Simulation summary

When the Zn4S3Se (0 1 0) surface in Cm, #8 (5.9 Å thick) is calculated with GGA-PBE, the γ_surf is 0.42 J m⁻².
When the TiP-type zirconium monoarsenide (11-20) surface (5.7 Å thick) is calculated with MACE-MPA-0 (machine-learned potential), the γ_surf is 1.35 J m⁻².
When the CsCl-type caesium hydride (1 1 0) surface (13.6 Å thick) is calculated with GGA-PBE, the γ_surf is 0.15 J m⁻².
We ran PET-MAD-S 1.6 (machine-learned potential) on the (11-20) surface of CuPt-ordered InGaP2 in R3m (4.0 Å film) and found that its γ_surf is 0.60 J m⁻².
We ran r²SCAN on the aluminium arsenide (1 1 0) surface (8.1 Å thick) and found that its γ_surf is 0.85 J m⁻².
We ran MACE-MPA-0 (machine-learned potential) on the beta′-ZnCu (1 1 0) surface (12.3 Å thick) and found that its γ_surf is 1.02 J m⁻².
We ran GGA-PBEsol on the zinc tantalate (0 0 1) surface in C2, #5 (11.7 Å thick) and found that its γ_surf is 1.35 J m⁻².
We ran r²SCAN on the GeSiO4 (0 0 1) surface in P-42_1m, #113 (16.7 Å thick) (remark: doubtful: it includes the strain energy of another functional's geometry) and found that its γ_surf is 2.85 J m⁻².
When the palladium monoselenide (11-20) surface in P6_3/mmc, #194 (5.7 Å thick) is calculated with GGA-PBEsol, the γ_surf is 0.64 J m⁻².
When the ZnMgO2 (1 0 0) surface in Pmn2_1, #31 (9.9 Å thick) is calculated with PET-OMAD-S (machine-learned potential), the γ_surf is 1.24 J m⁻².
When the Ti3CN2 (0 0 1) surface in I4/mmm, #139 (19.1 Å thick) is calculated with r2SCAN+rVV10 (remark: doubtful: it includes the strain energy of another functional's geometry), the γ_surf is 1.60 J m⁻².
We ran PET-OMAD-S (machine-learned potential) on the VTaO5 (0 1 0) surface in P2_1/m, #11 (7.5 Å thick) and found that its γ_surf is 0.56 J m⁻².
When the TiLaGe2 (0 0 1) surface in Cmcm, #63 (6.2 Å thick) is calculated with SevenNet-l3i5 (machine-learned potential), the γ_surf is 1.03 J m⁻².
We ran MACE-MPA-0 (machine-learned potential) on the molybdenum digermanide (1 0 0) surface in Pnma, #62 (9.5 Å thick) and found that its γ_surf is 1.51 J m⁻².
When the β-moly disilicide (0001) surface (4.4 Å thick) is calculated with GGA-PBEsol, the γ_surf is 2.31 J m⁻².
When the Sb4SeTe5 (0 1 0) surface in Cm, #8 (6.3 Å thick) is calculated with PBE+D3(BJ) (remark: doubtful: it includes the strain energy of another functional's geometry), the γ_surf is 0.67 J m⁻².
When the iron palladium (10-10) surface in R-3m, #166 (5.4 Å thick) is calculated with GGA-PBEsol, the γ_surf is 2.01 J m⁻².
When the (11-20) surface of Hg4ZnSe5 in R3m (6.4 Å film) is calculated with PET-OMat-S (machine-learned potential), the γ_surf is 0.16 J m⁻².
When the (110) surface of rock-salt SrO in Fm-3m (9.0 Å film) is calculated with SevenNet-0+D3(BJ) (machine-learned potential), the γ_surf is 1.37 J m⁻².
When the (110) surface of Na2Mg2SbAs in Pmma (6.7 Å film) is calculated with GGA-PBEsol, the γ_surf is 0.60 J m⁻².
We ran GGA-PBE on the Al4Cu (1 1 0) surface in Immm, #71 (9.0 Å thick) (remark: doubtful: it includes the strain energy of another functional's geometry) and found that its γ_surf is 0.78 J m⁻².
When the (110) surface of WGe2 in I4/mmm (4.7 Å film) is calculated with GGA-PBEsol, the γ_surf is 1.86 J m⁻².
When the hexagonal gadolinium sesquioxide (0001) surface (11.7 Å thick) is calculated with MACE-MPA-0 (machine-learned potential), the γ_surf is 0.79 J m⁻².
When the trigonal dititanium carbide (11-20) surface in R-3m, #166 (4.6 Å thick) is calculated with PBE+rVV10L (remark: doubtful: it includes the strain energy of another functional's geometry), the γ_surf is 3.15 J m⁻².